First-principles data

orthorhombic PbCuTe2O7 (Pbcm)
functional: r2SCAN+U
number of 5s electrons per tellurium atom in filled states: 1.0
barycentre of the filled part of the Te 5s band referenced to the valence band edge Ev: -8.98 eV
number of 5p electrons per tellurium atom in filled states: 1.6
barycentre of the filled part of the Te 5p band referenced to the valence band edge Ev: -4.98 eV
number of 2p electrons per oxygen atom in filled states: 5.0
barycentre of the filled part of the O 2p band referenced to the valence band edge Ev: -2.77 eV

monoclinic Sr3Al2Ge2 (C2/m)
functional: r²SCAN
number of 3p electrons per aluminum atom in filled states: 2.6
occupied Al 3p band centre relative to EF: -2.18 eV
number of 4s electrons per germanium atom in filled states: 1.6
occupied Ge 4s band centre relative to EF: -8.08 eV
number of 4p electrons per germanium atom in filled states: 3.6
occupied Ge 4p band centre relative to EF: -1.82 eV

orthorhombic Zr2RhPd (Pmc2_1)
functional: r²SCAN
number of 4d electrons per zirconium atom in filled states: 2.9
occupied Zr 4d band centre relative to EF: -2.44 eV
number of 4d electrons per rhodium atom in filled states: 8.3
occupied Rh 4d band centre relative to EF: -3.00 eV
number of 4d electrons per palladium atom in filled states: 9.2
occupied Pd 4d band centre relative to EF: -4.02 eV

tetragonal K3CdCl5 (I4/mcm)
functional: r2SCAN+rVV10
number of 3p electrons per potassium atom in filled states: 6.0
barycentre of the filled part of the K 3p band referenced to the valence band edge Ev: -11.95 eV
number of 4d electrons per cadmium atom in filled states: 10
barycentre of the filled part of the Cd 4d band referenced to the valence band edge Ev: -7.33 eV
number of 3p electrons per chlorine atom in filled states: 5.7
barycentre of the filled part of the Cl 3p band referenced to the valence band edge Ev: -1.63 eV

triclinic C14H12CuN2O10 (P-1)
functional: r2SCAN+rVV10
number of 2p electrons per carbon atom in filled states: 2.3
barycentre of the filled part of the C 2p band referenced to the valence band edge Ev: -5.51 eV
number of 2p electrons per oxygen atom in filled states: 4.7
barycentre of the filled part of the O 2p band referenced to the valence band edge Ev: -4.07 eV

La2Pt4In3Sn (P-4m2)
functional: r²SCAN
number of 5p electrons per tin atom in filled states: 2.7
occupied Sn 5p band centre relative to EF: -3.26 eV

tetragonal SrNiAgGe (P4/nmm)
functional: r²SCAN
number of 4p electrons per germanium atom in filled states: 3.5
occupied Ge 4p band centre relative to EF: -2.94 eV

tetragonal Cs (I4_1/amd)
functional: r²SCAN
number of 5p electrons per cesium atom in filled states: 6.0
occupied Cs 5p band centre relative to EF: -11.39 eV